Simulation summary

We ran HSE06 on Ga2AlB2P5 [No. 8] and found that its V/N is 16.5 Å³ per atom.
When Cs2CaCl2I2 [No. 139] is calculated with r2SCAN, the CBM effective mass is 0.84 m₀.